Calculated properties

Compound & Space group & Case & Functional & Result \\
\hline
NiO2 & R-3m & sheet, 2 layers & HSE12 & mean electron effective mass 0.77 m_e \\
Hf2ZrFe9 & R-3m & Nb substituting for Zr, 1 in 4 & r2SCAN & lattice constant a 4.935 Å; lattice constant c 23.85 Å; mean distance from the doped site to its 20 nearest neighbours 3.087 Å; change in volume per atom -0.538 % \\
BaCa2Al & P21/m & - & SOGGA11 & density of states within about 0.4 eV of the Fermi level 0.958 states/eV per atom \\
GaNi4Pt4 & I4/mmm & (110) facet, d_slab = 11.1 Å & r2SCAN & density of states within about 0.2 eV of the Fermi level 0.829 states/eV per atom; spin polarisation near the Fermi level -53.42 %; largest spin moment on one atom 0.899 μB \\